First-principles data

Task: estimate the PBEsol result for Ge-site Bi (BiGe) in Al2YGe2 [P-3m1, trigonal] (1 out of 12) (remark: doubtful: it includes the strain energy of another functional's geometry).
Answer: substitution energy 1.39 eV